{"compound": "NaCuIn2Se4", "space_group": "I-42m, tetragonal", "method": "r²SCAN", "harmonic average of the effective mass of holes over crystal directions [m_0]": 0.329}
{"compound": "CsCuZnSe2", "space_group": "Cmme", "method": "r²SCAN+D4", "remark": "doubtful", "harmonic average of the effective mass of holes over crystal directions [m_0]": 1.337}
{"compound": "InGaP2", "space_group": "P3m1, trigonal", "system": "(0001) in-plane biaxial strain of +1.5%", "method": "PBEsol", "harmonic average of the effective mass of holes over crystal directions [m_0]": 0.167, "E(ε) − E(0) [meV atom⁻¹]": 4.830, "mean in-plane stress (negative in compression) [GPa]": 2.248}
{"compound": "YSc4AlN6", "space_group": "P3m1", "method": "rMS-RPBEl", "harmonic average of the effective mass of holes over crystal directions [m_0]": 0.405}
{"compound": "TlAgCdS2", "space_group": "P2/c", "method": "PBEsol", "harmonic average of the effective mass of holes over crystal directions [m_0]": 0.839}
{"compound": "Cs2Au2HfSe4", "space_group": "C222", "method": "LMBJ", "harmonic average of the effective mass of holes over crystal directions [m_0]": 0.749}
{"compound": "C10H7As3", "space_group": "P-1, triclinic", "method": "r²SCAN+rVV10", "harmonic average of the effective mass of holes over crystal directions [m_0]": 1.461}
{"compound": "tetragonal CHN", "space_group": "I4mm", "system": "at 4 GPa", "method": "PBEsol+D3", "remark": "doubtful", "harmonic average of the effective mass of holes over crystal directions [m_0]": 2.101}
{"compound": "C6H6S4", "space_group": "P21", "method": "rVV10", "remark": "doubtful", "harmonic average of the effective mass of holes over crystal directions [m_0]": 3.020}
{"compound": "Pb2ZnO3", "space_group": "P-3m1, trigonal", "method": "LMBJ", "harmonic average of the effective mass of holes over crystal directions [m_0]": 0.442}
{"compound": "C6H2F4O2", "space_group": "P2_1/c, monoclinic", "system": "at p = 2 GPa", "method": "r²SCAN+D3(BJ)", "remark": "doubtful", "harmonic average of the effective mass of holes over crystal directions [m_0]": 6.097}
{"compound": "RuFeP4", "space_group": "P2/m, monoclinic", "system": "(001) in-plane biaxial strain of -1%", "method": "r²SCAN", "harmonic average of the effective mass of holes over crystal directions [m_0]": 0.357, "E(ε) − E(0) [meV atom⁻¹]": 4.364, "mean in-plane stress (negative in compression) [GPa]": -5.034}
{"compound": "zinc oxide", "space_group": "P3m1, trigonal", "method": "r²SCAN", "harmonic average of the effective mass of holes over crystal directions [m_0]": 0.530, "median of the energy distribution of optical transitions [eV]": 7.965, "measured": "ZnO (P63mc): hole mass = 0.59 m_e (overall value)"}
{"compound": "Li2YScSe4", "space_group": "P2/m, monoclinic", "method": "LMBJ", "harmonic average of the effective mass of holes over crystal directions [m_0]": 0.709}
{"compound": "C12H10CuN12", "space_group": "P-1, triclinic", "system": "ε_biax = +1.5% in the (001) plane, all other strains zero", "method": "r²SCAN+D4", "remark": "doubtful", "harmonic average of the effective mass of holes over crystal directions [m_0]": 2.855}
{"compound": "Mg4Mo3WN8", "space_group": "Imm2", "system": "-3% biaxial strain in the (001) plane", "method": "r²SCAN", "harmonic average of the effective mass of holes over crystal directions [m_0]": 0.361, "E(ε) − E(0) [meV atom⁻¹]": 36.09, "mean in-plane stress (negative in compression) [GPa]": -20.63}
{"compound": "LiLuRhSb", "space_group": "F-43m, cubic", "system": "at the lattice parameters of LiScRhSb", "method": "LDA", "harmonic average of the effective mass of holes over crystal directions [m_0]": 0.295}
{"compound": "MgCdSe2", "space_group": "Amm2", "system": "on the lattice of MgCdTe2", "method": "PBEsol", "harmonic average of the effective mass of holes over crystal directions [m_0]": 1.246, "arithmetic mean of the Voigt and Reuss shear moduli [GPa]": 10.38, "Hill-averaged Young's modulus [GPa]": 24.43, "VRH Poisson's ratio": 0.177, "polycrystalline longitudinal sound velocity [km s⁻¹]": 2.699}
{"compound": "Cs2UO2Cl4", "space_group": "C2/m", "system": "+2.25% biaxial strain in the (001) plane", "method": "PBEsol", "remark": "doubtful", "harmonic average of the effective mass of holes over crystal directions [m_0]": 7.243}
{"compound": "Al3Ga3S6TeSe2", "space_group": "Cm, monoclinic", "system": "(001) in-plane biaxial strain of +2%", "method": "TASK", "harmonic average of the effective mass of holes over crystal directions [m_0]": 0.885}
{"compound": "Cs4Mg2Cd2Sb3As", "space_group": "Fmm2, orthorhombic", "system": "at p = 1 GPa", "method": "r²SCAN", "harmonic average of the effective mass of holes over crystal directions [m_0]": 0.435}
{"compound": "Sn2SiSSe5", "space_group": "P3m1, trigonal", "method": "LAK", "harmonic average of the effective mass of holes over crystal directions [m_0]": 0.599}
{"compound": "C14H14N4O4", "space_group": "P-1", "system": "at 4 GPa", "method": "HSE06+D3(BJ)", "remark": "doubtful", "harmonic average of the effective mass of holes over crystal directions [m_0]": 6.575}
{"compound": "massicot (lead(II) oxide)", "system": "ε_biax = +3.6% in the (100) plane, all other strains zero", "method": "rev-vdW-DF2", "remark": "doubtful", "harmonic average of the effective mass of holes over crystal directions [m_0]": 2.420}